compound; case; theory; remark; ⁶⁷Zn NMR quadrupolar coupling parameter C_Q [MHz]
amorphous InGaZnO4 (a-InGaZnO4); "Zn atom (bonded to 4 O; 3.80 Å from the defect) at an O vacancy holding one H (charge -1; as H on metal; the missing O was bonded to 1 In, 1 Ga and 1 Zn; nearest metals In at 1.6 Å, Ga at 1.7 Å, Zn at 2.5 Å, Zn at 2.7 Å and Ga at 3.7 Å)"; HSE06 on r²SCAN geometries; "such values missed their lab check; a learned potential made the glass; metals trap two of the electrons, and in HSE06 such forms are almost never as stable as charge +1"; 21.2